Simulation summary

Compound	Case	Theory	Remark	Result
aqueous complex formation ([Ni(H2O)6]^2+ + C6H4O2^2- = [Ni(C6H4O2)(H2O)4] + 2 H2O)	ligand, in any protonation state: catecholate	r2SCAN-D4/SMD//B3LYP-D4 with 12 explicit outer waters	the same calculation in ωB97M-V/SMD missed its lab check; the method's mean absolute error on like measurements is 1.9 log units	log10 of the association constant at 25 °C 15.2
SO4²⁻ binding to [Ru(H2O)6]³⁺ in water to give [Ru(SO4)(H2O)5]⁺ with release of H2O	ligand, in any protonation state: sulfate	ωB97M-V/C-PCM//B3LYP-D4 with no outer waters	the same calculation in ωB97M-V/SMD missed its lab check	log10 of the association constant at 25 °C 33.7
reaction of [Ga(H2O)6]³⁺ with C6H5O⁻ in water to give [Ga(C6H5O)(H2O)5]²⁺ and H2O	ligand, in any protonation state: phenolate	r2SCAN-D4/SMD//B3LYP-D4 with no outer waters	the same calculation in ωB97M-V/SMD missed its lab check; the method's mean absolute error on like measurements is 8.8 log units	log10 of the association constant at 25 °C 15.9
reaction of [Fe(H2O)6]³⁺ with C2H3O2⁻ in water to give [Fe(C2H3O2)(H2O)5]²⁺ and H2O	ligand, in any protonation state: acetate	r2SCAN-D4/SMD//B3LYP-D4 with no outer waters	the same calculation in ωB97M-V/SMD missed its lab check; the method's mean absolute error on like measurements is 8.8 log units	log10 of the association constant at 25 °C 17.9
complexation equilibrium [Bi(H2O2)(OH)(H2O)4]²⁺ + HO2⁻ ⇌ [Bi(HO2)2(H2O)4]⁺ + H2O in water	ligand, in any protonation state: peroxide	r2SCAN-D4/SMD//B3LYP-D4 with no outer waters	the same calculation in ωB97M-V/SMD missed its lab check; the method's mean absolute error on like measurements is 8.8 log units	log10 of the association constant at 25 °C 19.4
[Co(H2O)6]^3+ + C3H4N2 <=> [Co(C3H4N2)(H2O)5]^3+ + H2O (aqueous)	ligand, in any protonation state: imidazole	LC-ωPBE-D3(BJ)/SMD//B3LYP-D4 with no outer waters	the same calculation in ωB97M-V/SMD missed its lab check; the method's mean absolute error on like measurements is 8.8 log units; a ligand is largely a radical, so the oxidation state is only formal; a species may have a lower form	log10 of the association constant at 25 °C 14.6
aqueous complex formation ([Ba(H2O)9]^2+ + C4H4O6^2- = [Ba(C4H4O6)(H2O)7] + 2 H2O)	ligand, in any protonation state: L-tartrate	PBE0-D3(BJ)/SMD//B3LYP-D4 with no outer waters	the same calculation in ωB97M-V/SMD missed its lab check; the method's mean absolute error on like measurements is 8.8 log units	log10 of the association constant at 25 °C 2.3
aqueous equilibrium [Cd(HO2)(H2O)5]⁺ + HO2⁻ ⇌ [Cd(HO2)2(H2O)5]	ligand, in any protonation state: peroxide	ωB97M-V/SMD//B3LYP-D4 with 12 explicit outer waters	this method missed its lab check; the method's mean absolute error on like measurements is 1.8 log units	log10 of the association constant at 25 °C 1.6; ΔrG° at 25 °C -9.0 kJ mol⁻¹